1. (100) rocksalt SbSc surface: DFT-r2SCAN electron work function 4.28 eV